Simulation summary

4H-SiC (P63mc), Ca on Si's site, 4H polytype, charge -1, spin 1/2, on the quasi-cubic site of Si, about Cs symmetry, nucleus: C with 4 Si at 1.87 to 1.89 Å, 2.91 Å from the atom with the most spin, mean of 2 alike
functional: PBEsol on HSE06 geometries
¹³C isotropic hyperfine parameter a_iso: 2.78 MHz
b(¹³C) (where A∥ = a + 2b): 1.56 MHz
spin density integrated over the atom's Voronoi cell: 0.012 electrons

MgO, complex formed by Ga replacing Mg and Ti replacing Mg (Ga_Mg–Ti_Mg), global-minimum configuration found for each charge state
functional: r²SCAN
remark: not checked against measurements
relaxation volume for q = -1, E_F at the VBM: 15.6 Å³
relaxation volume for q = -1, E_F at the CBM: 5.8 Å³